scission of C2H5* into CH3CH* and H* on the (011) face of IrSi terminated by Si (axes b < a < c)
functional: r2SCAN+rVV10//rev-vdW-DF2
remark: not checked against measurements
reaction energy (each species adsorbed separately): 0.34 eV

clean α-MoO3(010), ligand transfer O* + SF4 → O-SF3* + F*, which hands F to a top Mo atom (originally bonded to 6 O), 1.29 nm² cell
functional: transition-state theory on HSE06-D3(BJ)//r2SCAN+rVV10
remark: not checked against measurements; a lower path may exist; the slab may be too thin
log10 of the rate of crossing the barrier in s⁻¹ (from the gas at 1 Torr, per free site, 150 °C): -8.7
log10 of the rate of crossing the barrier in s⁻¹ (from the gas at 1 Torr, per free site, 250 °C): -6.9
log10 of the rate of crossing the barrier in s⁻¹ (from the gas at 1 Torr, per free site, 350 °C): -5.7
log10 of the rate constant of crossing the barrier in s⁻¹ (from the adsorbed state, 150 °C): 0.1
log10 of the rate constant of crossing the barrier in s⁻¹ (from the adsorbed state, 250 °C): 2.2
log10 of the rate constant of crossing the barrier in s⁻¹ (from the adsorbed state, 350 °C): 3.7

V:ZrO2, monoclinic P21/c, with V on 12.5% and compensating vacancies on 3.12% of the cation sites, stress-free, one quasi-random Zr27V4O64 cell
functional: PBEsol
remark: not checked against measurements
energy relative to the polar Pca21 phase: -53.4 meV per formula unit

the gas-phase dissociative ionization e⁻ + WH2Cl2 → WH2Cl⁺ + Cl + 2 e⁻
functional: PBE0-D3(BJ)//ωB97X-D3(BJ)
remark: not checked against measurements
thermochemical threshold energy at 0 K: 12.87 eV

gaseous Mo(iPrCp)2H2, name: dihydridobis(isopropylcyclopentadienyl)molybdenum
functional: B2GP-PLYP-D3(BJ)//ωB97X-D3(BJ)
remark: not checked against measurements; the ion is at best metastable
adiabatic electron affinity: -0.61 eV
anion vertical detachment energy: 0.48 eV

fcc Li
functional: TASK
remark: not checked against measurements
Fermi surface area summed over both spins: 31.7 Å⁻²
mean Fermi velocity: 11.0 ×10⁵ m/s
density of states at the Fermi level: 0.396 states/(eV atom)

clean W(110) surface, C atom (in C3H7Si; bonded to 2 H and 2 C) of reacted Si(nPr)Cl3 (split into C3H7Si (on W) and 3 × Cl (on W)), coverage 0.88 per nm²
functional: RPBE ΔSCF on r2SCAN+rVV10 geometries
remark: not checked against measurements; other products may be lower; a charge-transfer final state, so the main line may lie higher
core-level C 1s binding-energy shift (relative to C bonded to 2 H and 2 C in gaseous Si(nPr)Cl3, after adding the adsorbate-free surface's work function): -1.37 eV

Si2H6* → SiH3SiH2* + H* on Mo(110) precovered with 2.9 (CH3)3CN/nm², 1.75 nm² cell
functional: harmonic transition-state theory on RPBE//rev-vdW-DF2
remark: the saddle is mainly another motion than the bond's breaking
log10 of the reaction probability per collision from the gas (300 °C, if the layer doesn't block it): -12.7

loss of one H atom from adsorbed CH3CH to the surface, forming CH3C* and H*, on Al-terminated CuAl2(001) (θ phase)
functional: optB88-vdW//rev-vdW-DF2
remark: the same calculation in rev-vdW-DF2 missed its lab check; the surface itself rearranges
activation barrier from the adsorbed reactant: 1.34 eV

the gas-phase dissociation Ru(CO)4(N2) → Ru(CO)4 + N2
functional: r2SCAN-D4//ωB97X-D3(BJ)
remark: not checked against measurements
bond dissociation energy at 0 K: 0.44 eV

ZrCl(NH2)2⁺ → Zr(NH2)2⁺ + Cl (gas phase)
functional: ωB97M-V//ωB97X-D3(BJ)
remark: not checked against measurements
dissociation energy at 0 K: 5.03 eV

clean α-Al2O3(0001) surface, ordered monolayer of the amine C4H11N (R-NH2 → RNH2*, R = butyl), 5.11 molecules per nm², 1 per cell
functional: BEEF-vdW on rev-vdW-DF2 geometries
remark: not checked against measurements
reaction energy per molecule (from the uncoated surface and the gas, negative if favourable): -1.41 eV

Si(100)-2×1:H, with a single H on every dimer atom, bis(ethylbenzene)molybdenum adsorbed, 1.18 nm² cell, gas at 10 Pa
functional: transition-state theory on r2SCAN+rVV10
remark: not checked against measurements; a structure isn't fully relaxed; an electron probably moves on adsorption; crowded by its periodic images
log10 of the equilibrium fractional coverage by the intact molecule, ignoring reactions (250 °C): -7.7

silicon-doped Hf0.5Zr0.5O2, antipolar orthorhombic phase (Pbca), dopant concentration 6.25% of cation sites, clamped to the polar phase's (111) plane at 0% biaxial strain, in its own lowest orientation, one quasi-random Hf15Zr15Si2O64 cell
functional: HSE06 on r2SCAN+rVV10 geometries
remark: not checked against measurements
highest filled level relative to the polar Pca21 film's (aligned at the anions): 0.08 eV
lowest empty level relative to the polar Pca21 film's (aligned at the anions): -0.27 eV

Cu(110) slab, initially bare, with I surface coverage of 5.6 atoms per square nanometre, reaction I(g) → I(surface), 0.72 nm² cell
functional: RPBE//r2SCAN+rVV10
remark: r2SCAN+rVV10 missed its lab check
mean reaction energy (from zero up to this coverage): -2.32 eV

α-cristobalite SiO2(101) with 4.9 NH2 per nm², surface N atom (bonded to 2 H and Si, and to Hf of the adsorbate; 0.1 Å below the adsorbate-free surface's top heavy atom; one of 2 alike) beside the adsorbed product of the step N-H* + HfCl4 → N-HfCl3* + HCl, coverage 0.61 per nm²
functional: r2SCAN+rVV10
remark: one of several forms of this termination; the surface is metastable, as it has a lower form; the product may have lower forms
bond length N-H: 1.02 Å
bond length N-Si: 1.74 Å
bond length N-Hf (to the adsorbate): 2.52 Å